CuScCl4 [P2/m] by optB88-vdW (remark: doubtful: it includes the strain energy of another functional's geometry) -> formation energy -1.74 eV/atom
RbBaInP₂ [P4̄m2] by PBE -> formation energy -0.42 eV/atom
InB₂P₃ [Imm2] by MACE-MPA-0 (machine-learned potential) -> formation energy -0.04 eV/atom
Cr₄GaAlC₂ [P6̄m2] by RPBE (remark: doubtful: it includes the strain energy of another functional's geometry) -> formation energy -0.13 eV/atom